DFT results

Compound & Functional & Result \\
\hline
I-42d ZnGeAs2(100) on I-42d MgSiAs2(100), fit 3 & r2SCAN+rVV10 & shortest distance across 2.41 Å \\
MgRh$_2$O$_4$(111) with a Ti$_5$Al$_2$C$_3$(0001) overlayer & r2SCAN+rVV10 & shortest distance across 1.94 Å; interface dipole 2.54 eV \\
YScO$_3$(100) with an IrO$_2$(100) overlayer & r2SCAN+rVV10 & shortest distance across 1.95 Å; interface dipole 2.01 eV \\
SiGe(110) with a NbSe$_3$(001) overlayer & r2SCAN+rVV10 & shortest distance across 2.32 Å; interface dipole 0.25 eV \\
P4/mmm FeNi(101) on Pnma GeS(100) & r2SCAN+rVV10 & shortest distance across 2.28 Å; interface dipole 0.96 eV \\
ZnSe(110) with a CaAg(001) overlayer & r2SCAN+rVV10 & shortest distance across 2.63 Å; interface dipole -1.60 eV \\
CuGaTe$_2$(110) with a NiAl(110) overlayer & r2SCAN+rVV10 & shortest distance across 2.29 Å; interface dipole 0.50 eV \\
Pbam Y4C5(110) on C2/c ZnSiO3(110) & r2SCAN+rVV10 & shortest distance across 2.07 Å; interface dipole -1.21 eV \\
Tl$_2$BeF$_4$(001) with an Ir$_2$P(110) overlayer & r2SCAN+rVV10 & shortest distance across 2.29 Å; interface dipole 1.02 eV \\
RbAu(100) with a NdSb(100) overlayer & r2SCAN+rVV10 & shortest distance across 2.81 Å; interface dipole -0.28 eV \\
BAs(111)B with a ZrPtGe(001) overlayer & r2SCAN+rVV10 & shortest distance across 2.15 Å; interface dipole -0.72 eV \\
BeO(0001)A with a Ta$_2$C(0001) overlayer & r2SCAN+rVV10 & shortest distance across 2.13 Å; interface dipole 0.62 eV \\